Relaxed structures from a DFT study of the reaction MoOCl4* → MoCl4* + O* on Si-terminated tetragonal MoSi2(112) precovered with 6.5 CH3 per nm²

They can include metastable forms and reference structures, such as a clean host or a free molecule. Learned potentials proposed many of the starting structures, and made any amorphous part.

A slab (C8H24Mo24Si60), relaxed in rev-vdW-DF2 with the first 48 atoms held:
116
Lattice="12.8556 0 0 -3.222 9.6417 0 0 0 27.5" pbc="T T F"
Si 3.178 3.18 6
Si 9.606 3.18 6
Si -0.039 6.394 6
Si 6.389 6.394 6
Si 3.172 9.608 6
Si 9.6 9.608 6
Si 5.609 2.397 6.673
Si 12.036 2.397 6.673
Si 2.392 5.611 6.673
Si 8.82 5.611 6.673
Si -0.825 8.825 6.673
Si 5.603 8.825 6.673
Mo 1.581 1.583 7.321
Mo 8.009 1.583 7.321
Mo 4.793 4.797 7.321
Mo 11.22 4.797 7.321
Mo 1.576 8.011 7.321
Mo 8.004 8.011 7.321
Si 3.982 0.769 7.968
Si 10.41 0.769 7.968
Si 0.765 3.983 7.968
Si 7.193 3.983 7.968
Si 3.977 7.197 7.968
Si 10.404 7.197 7.968
Si 3.196 3.199 8.641
Si 9.624 3.199 8.641
Si -0.02 6.413 8.641
Si 6.407 6.413 8.641
Si 3.191 9.627 8.641
Si 9.619 9.627 8.641
Mo 5.597 2.385 9.289
Mo 12.024 2.385 9.289
Mo 2.38 5.599 9.289
Mo 8.808 5.599 9.289
Mo -0.836 8.813 9.289
Mo 5.591 8.813 9.289
Si 1.57 1.571 9.937
Si 7.997 1.571 9.937
Si 4.781 4.785 9.937
Si 11.209 4.785 9.937
Si 1.564 7.999 9.937
Si 7.992 7.999 9.937
Si 4 0.787 10.609
Si 10.428 0.787 10.609
Si 0.784 4.001 10.609
Si 7.212 4.001 10.609
Si 3.995 7.215 10.609
Si 10.423 7.215 10.609
Mo 6.401 6.408 11.211
Mo 3.197 9.627 11.248
Mo 9.602 9.625 11.21
Mo 3.197 3.184 11.253
Mo 9.629 3.182 11.28
Mo -0.028 6.419 11.252
Si 5.613 2.415 11.847
Si 12.018 2.387 11.942
Si 2.407 5.605 11.876
Si 8.791 5.642 11.892
Si -0.86 8.842 11.889
Si 5.617 8.791 11.929
Si 1.658 1.554 12.649
Si 8.052 8.066 12.596
Si 8.022 1.544 12.692
Si 4.831 4.849 12.72
Si 1.566 8.002 12.74
Si 11.229 4.8 12.783
Mo 4.031 0.791 13.145
Mo 0.82 4.013 13.094
Mo 7.223 4.036 13.139
Mo 3.99 7.213 13.135
Mo 10.419 7.249 13.133
Mo 10.466 0.747 13.241
Si 3.211 3.216 13.823
Si 9.512 3.312 13.807
Si -0.039 6.366 13.819
Si 3.203 9.529 13.834
Si 5.763 2.31 14.285
Si -0.015 1.913 14.394
Si 2.383 5.685 14.501
Si 8.797 5.734 14.515
Si 6.204 6.104 14.485
Si 5.828 8.533 14.494
Si -0.724 8.789 14.481
Si 9.353 9.174 14.48
H 10.233 1.133 15.249
C 9.915 2.229 15.318
H 8.948 2.173 15.844
H 10.658 2.708 15.966
H 5.112 4.582 16.138
C 0.237 2.436 16.23
C 5.718 5.495 16.243
H 8.203 8.01 16.333
C 5.391 8.875 16.34
C 8.899 8.86 16.315
H 1.33 2.429 16.384
H -0.107 3.47 16.385
C 9.186 5.391 16.372
C 2.257 5.698 16.411
C -0.478 8.805 16.376
H 8.281 0.275 16.464
H 10.279 5.268 16.451
H 4.548 8.229 16.622
H 0.607 8.75 16.562
H 8.698 4.475 16.735
H 1.253 5.385 16.733
H 2.378 0.106 16.812
H 11.608 0.071 16.781
H 6.614 5.233 16.821
H 5.145 6.238 16.811
H 2.446 6.718 16.782
H 2.996 5.024 16.866
H -0.97 7.956 16.873
H 9.773 8.6 16.927
H -0.224 1.781 16.981
H 8.899 6.223 17.028
H 6.228 8.693 17.029
